formula	case	method	remark	segregation energy from an interstitial site in bulk MoSi2 (negative if bound) (most stable site) [eV]
interstitial B at the coincidence interface of tetragonal MoSi2(110) with bcc Ta(110)	one solute atom per 1.06 nm², matched at 3:7 surface cells, rotated by 24.7°, Ta strained by 1.4% and -3.1%	GGA-PBEsol	not checked against measurements; an idealized interface, with no sites tried inside the Ta	-2.17